First-principles data

Formula & Space group & Functional & Net moment [μB/atom] \\
\hline
Hf₅BSb₃ & #193 & r2SCAN & 0.0 \\